Calculated properties

formula & symmetry & functional & remark & result \\
\hline
CuNi$_2$Si$_4$ & R-3m & DFT (r2SCAN) & metallic, and in good metals electrons carry most of the heat & Pugh's ductility index (B/G) 2.28; longitudinal wave speed c$_L$ 6.75 km s⁻¹; transverse sound velocity 3.55 km s⁻¹; Debye velocity 3.97 km s⁻¹; Debye temperature θ$_D$ 501 K; amorphous limit of the lattice thermal conductivity 1.4 W/m·K \\
GeLaPd & P-6m2 & DFT (r2SCAN) & - & maximum ρλ over the transport axes 88.9 ×10⁻¹⁶ Ω m² \\
Cu$_2$LaSr & R3m & r2SCAN+rVV10 & - & magnetic moment per atom 0.00 μ_B/atom \\
AlHfMoTi & P4mm & DFT (r2SCAN) & - & Hf 5d projected DOS at the Fermi level (states/eV per Hf atom) 0.46; Ti 3d projected DOS at the Fermi level (states/eV per Ti atom) 0.56; Mo 4d projected DOS at the Fermi level (states/eV per Mo atom) 0.67; Al 3p projected DOS at the Fermi level (states/eV per Al atom) 0.29 \\
C$_{13}$H$_{13}$Cl$_2$NO & P2$_1$ & r2SCAN+rVV10 & - & ⟨V$_{Bader}$⟩(C) 9.6 Å^3; ⟨V$_{Bader}$⟩(H) 6.4 Å^3; ⟨V$_{Bader}$⟩(O) 12.7 Å^3; ⟨V$_{Bader}$⟩(N) 9.8 Å^3; ⟨V$_{Bader}$⟩(Cl) 30.5 Å^3 \\
K3PaSn2O6 & P-3m1 & DFT (r2SCAN) & - & V/N 19.1 Å³ per atom \\
LiNp$_2$Rb$_3$Se$_6$ & C2/m & r2SCAN+rVV10 & - & m$_h$* along a 23 m0; hole effective mass along the b axis 24 m0 \\
In$_3$Ti$_4$Zn$_2$ & C2/m & DFT (r2SCAN) & - & Ti 3d electron count per atom (filled states) 3.0; titanium 3d band centre (filled states only, Fermi level at zero) -1.44 eV; Zn 3d electron count per atom (filled states) 9.9; zinc 3d band centre (filled states only, Fermi level at zero) -7.37 eV; In 5s electron count per atom (filled states) 1.2; indium 5s band centre (filled states only, Fermi level at zero) -6.25 eV \\
AgCo$_6$La$_{12}$ & Im-3 & DFT (r2SCAN) & - & interstitial electron count per f.u. 0.59 \\
CuPdTe2 & C2/m & DFT (r2SCAN) & - & L* 80; a* -2; CIELAB yellow-blue coordinate b* 17; C*$_{ab}$ 17 \\
KCoO2 & P4/nmm & hybrid DFT (HSE06) & - & max. abs. magnetic moment per Co atom (within atomic spheres) 2.76 μ_B; max. abs. magnetic moment per O atom (within atomic spheres) 0.42 μ_B \\
C$_{13}$H$_{13}$BrCuN$_2$O$_2$ & P-1 & r2SCAN+rVV10 shifted to the HSE06 gap & - & refractive index for 589 nm light polarised at an angle of 21° to the a-axis 1.67; principal refractive index at 589 nm (axis inclined 47° to c) 2.05; refractive index n at 38° from [010] (λ = 589 nm) 2.60 \\